CuGe2As3 [Imm2] / PET-OMAD-S (machine-learned potential) / shear modulus (VRH average) 29.58 GPa / polycrystalline Young's modulus (Hill) 77.52 GPa / Poisson's ratio (Hill) 0.310 / longitudinal wave velocity of the polycrystalline aggregate 4.426 km/s / transverse sound velocity v_t of the polycrystalline aggregate 2.320 km/s / Debye temperature derived from elastic moduli 276.4 K
Hg3ZnTe4 [R3m], (11-20) surface, 6.8 Å film / HISS (remark: doubtful: it includes the strain energy of another functional's geometry) / E_surf 0.20 J/m2